Simulation summary

crystal & space group & theory & result & lab value \\
\hline
Mg5Se4S & Immm & HSE06 hybrid DFT & volume 19.9 Å^3/atom & - \\
MgAl2O4 spinel & Fd-3m & r2SCAN+rVV10 & E_form -3.30 eV per atom & formation enthalpy = -2300.3 kJ/mol (spinel, 298 K) \\